Computed values

According to DFT (LDA), Pt₃Ge₂ (No. 62) has a net magnetic moment of 0.0 μB/atom.